{"compound": "6H-Ba4Ta2O9", "space_group": "P6_3/m, hexagonal", "system": "oxygen-site hydrogen (5-fold site), site fraction 1/18", "method": "r2SCAN+D3(BJ)-ATM", "substitution energy [eV]": 5.49}
{"compound": "hafnium niobium vanadium nitride (Hf2NbVN4)", "space_group": "Cm, monoclinic", "system": "(010)-oriented surface, 6.2 Å slab", "method": "r2SCAN+D3(BJ)", "remark": "doubtful: it includes the strain energy of another functional's geometry", "surface energy [J/m2]": 3.07}